Computed values

At the r²SCAN level, delafossite PdCoO2 (space group R-3m) (+2.4% biaxial strain in the (0001) plane, other dimensions held) shows a density of electronic states g(E) within roughly 0.2 eV on either side of the Fermi level of 0.137 states/eV per atom, an energy relative to the unstrained structure of 16.60 meV atom⁻¹ and a direction-averaged in-plane stress σip (positive for tension) of 10.23 GPa.

At the HSE06+D3(BJ) level, Pt3S2Se4 (space group P-3m1) (remark: doubtful: it relaxed to a cell whose proportions differ from the given one's by over 8%) shows a density of electronic states g(E) within roughly 0.2 eV on either side of the Fermi level of 0.146 states/eV per atom, an arithmetic mean of the Voigt and Reuss shear moduli of 52.36 GPa, a Young's modulus (Voigt–Reuss–Hill average) of 125.6 GPa, a stiffness matrix element C11 of 241.0 GPa, a stiffness matrix element C12 of 68.05 GPa and a stiffness matrix element C13 of 42.97 GPa.

At the HSE level, BaPdCuSi (space group R3m) shows a density of electronic states g(E) within roughly 0.2 eV on either side of the Fermi level of 0.347 states/eV per atom and a ⟨vF⟩ of 7.183 10⁵ m/s.

At the optB86b-vdW level, Ir7Ti (space group Fm-3m) shows a density of electronic states g(E) within roughly 0.2 eV on either side of the Fermi level of 0.644 states/eV per atom.

According to r2SCAN+rVV10, ZnRh2Si2 (space group P4/mbm) has a density of electronic states g(E) within roughly 0.2 eV on either side of the Fermi level of 0.382 states/eV per atom.

According to LDA, orthorhombic IrV has a density of electronic states g(E) within roughly 0.2 eV on either side of the Fermi level of 0.667 states/eV per atom and a ⟨vF⟩ of 2.903 10⁵ m/s.

According to HSE, CuAgTi2 (space group P4mm) has a density of electronic states g(E) within roughly 0.2 eV on either side of the Fermi level of 0.447 states/eV per atom and a ⟨vF⟩ of 4.515 10⁵ m/s.

At the HSE level, RuNbWV (space group F-43m) (same cell size and shape as VWMoRu) shows a density of electronic states g(E) within roughly 0.2 eV on either side of the Fermi level of 0.227 states/eV per atom.

At the r2SCAN+rVV10 level, Al2CuNi2 (space group P3m1) shows a density of electronic states g(E) within roughly 0.2 eV on either side of the Fermi level of 0.540 states/eV per atom, an orientationally averaged unscreened plasma frequency of 6.218 eV, an intraband plasma frequency ωp (E ∥ ab) of 6.832 eV, an unscreened plasma frequency along c of 4.759 eV, a ρ × λ (directional average) of 8.090 10⁻¹⁶ Ω m² and a ρλ perpendicular to the c-axis of 7.085 10⁻¹⁶ Ω m².

At the r2SCAN+SOC level, Al3PtZr2 (space group P3m1) shows a density of electronic states g(E) within roughly 0.2 eV on either side of the Fermi level of 0.643 states/eV per atom.

At the HSE12s level, In2PtPd (space group Fm-3m) shows a density of electronic states g(E) within roughly 0.2 eV on either side of the Fermi level of 0.263 states/eV per atom and a ⟨vF⟩ of 13.30 10⁵ m/s.

According to HSE, NiCu (space group Pmma) (on the lattice of PtCu) has a density of electronic states g(E) within roughly 0.2 eV on either side of the Fermi level of 0.275 states/eV per atom, an electron spin polarization in an energy window around EF of -13.52 % and a highest spin magnetic moment among all atomic sites of 0.999 μB.

At the HSE level, Zn2Cu4HfMg (space group P4/mmm) shows a density of electronic states g(E) within roughly 0.2 eV on either side of the Fermi level of 0.268 states/eV per atom.

At the r2SCAN+SOC level, GaZn2Ti3 (space group P4/mmm) (under biaxial strain of -0.75% in the (001) plane) shows a density of electronic states g(E) within roughly 0.2 eV on either side of the Fermi level of 0.894 states/eV per atom, an energy relative to the unstrained structure of 0.642 meV atom⁻¹ and a direction-averaged in-plane stress σip (positive for tension) of -1.012 GPa.

At the SG4 level, AgAuCaGe2 (space group I-4m2) shows a density of electronic states g(E) within roughly 0.2 eV on either side of the Fermi level of 0.290 states/eV per atom.

According to GGA-PBEsol, Cu3Pt (space group C2/m) (same cell size and shape as PtAu3) has a density of electronic states g(E) within roughly 0.2 eV on either side of the Fermi level of 0.465 states/eV per atom and a ⟨vF⟩ of 5.780 10⁵ m/s.

At the LDA level, NbHf2C2N (space group I4mm) shows a density of electronic states g(E) within roughly 0.2 eV on either side of the Fermi level of 0.287 states/eV per atom.

According to WC, TiTa2C3 (space group Immm) (on the lattice of HfTa2C3) has a density of electronic states g(E) within roughly 0.2 eV on either side of the Fermi level of 0.325 states/eV per atom.

According to r²SCAN, In3V4 (space group P6/mmm) (remark: not the ground state; doubtful) has a density of electronic states g(E) within roughly 0.2 eV on either side of the Fermi level of 1.045 states/eV per atom, an arithmetic mean of the Voigt and Reuss shear moduli of 29.09 GPa, a Young's modulus (Voigt–Reuss–Hill average) of 80.70 GPa, a stiffness matrix element C11 of 144.3 GPa, a stiffness matrix element C12 of 135.4 GPa and a stiffness matrix element C13 of 67.13 GPa.

At the BLYP level, Al3CuAg2 (space group Pm) shows a density of electronic states g(E) within roughly 0.2 eV on either side of the Fermi level of 0.333 states/eV per atom.

At the WC level, AlB4Sb5 (space group R3m) shows a density of electronic states g(E) within roughly 0.2 eV on either side of the Fermi level of 0.111 states/eV per atom.

According to r2SCAN+SOC, Co2Y2Te (space group P-6m2) has a density of electronic states g(E) within roughly 0.2 eV on either side of the Fermi level of 0.514 states/eV per atom, a highest spin magnetic moment among all atomic sites of 1.518 μB and a largest orbital moment magnitude on any atom of 0.055 μB.

According to r2SCAN+rVV10, Ti5Rh4Co (space group P4/mmm) has a density of electronic states g(E) within roughly 0.2 eV on either side of the Fermi level of 1.212 states/eV per atom.

At the r2SCAN+SOC level, PtCuMoTa (space group Pmmm) (same cell size and shape as TaMoIrPt) shows a density of electronic states g(E) within roughly 0.2 eV on either side of the Fermi level of 0.771 states/eV per atom and a ⟨vF⟩ of 4.072 10⁵ m/s.